According to DFT-HSE06, cubic Y2MnS4 (Fd-3m) has a net spin moment of 0.71 μB/atom.
According to DFT-r2SCAN, monoclinic Co6NiAgCu4 (Cm) has a net spin moment of 0.99 μB/atom.
At the DFT-PBEsol level, tetragonal Fe3B2 (P4/mbm) shows a net spin moment of 1.02 μB/atom.
At the WC level, tetragonal YFeCrSi2 (I-4m2) shows a net spin moment of 0.59 μB/atom.
At the DFT-r2SCAN level, the (0001) surface of MnFe4 (R-3m) (8.0 Å film) shows a net spin moment of 2.91 μB/atom.
At the LDA+U level, the (110) surface of K2NiO2 (I4/mmm) (11.1 Å film) shows a net spin moment of 0.40 μB/atom.
According to DFT-r2SCAN, a film, in (001) orientation, of CoCr2Te4 (thickness: approx. 12 Å, indexing: ordered cell, substitution: S for outermost Te) has a net spin moment of 1.02 μB/atom.
At the DFT-PBEsol level, orthorhombic FeNiGe4 (Cmmm) shows a net spin moment of 0.15 μB/atom.